Calculated properties

Task: estimate the DFT (r2SCAN) result for Ba3MgRh2O9 (P63/mmc).
Answer: rms displacement along one axis at 298 K (Ba) 0.084 Å, rms displacement along one axis at 298 K (Mg) 0.073 Å, rms displacement along one axis at 298 K (Rh) 0.060 Å and rms displacement along one axis at 298 K (O) 0.089 Å

Task: estimate the DFT (r2SCAN) result for rhombohedral NdOF.
Answer: rms displacement along one axis at 298 K (Nd) 0.064 Å, rms displacement along one axis at 298 K (O) 0.076 Å and rms displacement along one axis at 298 K (F) 0.090 Å

Q: What does DFT (r2SCAN) give for IrSi3As2 (P1)?
A: The rms displacement along one axis at 298 K (Ir) is 0.058 Å, the rms displacement along one axis at 298 K (Si) is 0.070 Å and the rms displacement along one axis at 298 K (As) is 0.067 Å.

Task: estimate the DFT (r2SCAN) result for Ga8As7N (F-43m).
Answer: rms displacement along one axis at 298 K (Ga) 0.092 Å, rms displacement along one axis at 298 K (As) 0.085 Å and rms displacement along one axis at 298 K (N) 0.085 Å